Task: estimate the r²SCAN result for a neutral O self-interstitial (O_i) in SiP2O7 in P21/c, No. 14 (40-atom cell, chemical potentials of the pure elements).
Answer: formation enthalpy 3.12 eV

Q: What does SCAN+rVV10 give for a neutral I vacancy (site 2 of 2) in AgI in P63mc (32-atom cell, I-rich) (remark: doubtful: it includes the strain energy of another functional's geometry)?
A: The formation enthalpy is 2.97 eV.

Q: What does PBEsol give for a neutral vacant Se site (VSe) in In2Se in P63/mmc, No. 194 (24-atom supercell, In-rich conditions)?
A: The formation enthalpy is 0.95 eV.

Task: estimate the HSE06 result for neutral antisite Sb on the Te sublattice (SbTe) in AuSbTe2 in Cmmm, No. 65 (32-atom cell, chemical potentials of the pure elements) (remark: doubtful: it includes the strain energy of another functional's geometry).
Answer: formation enthalpy -0.08 eV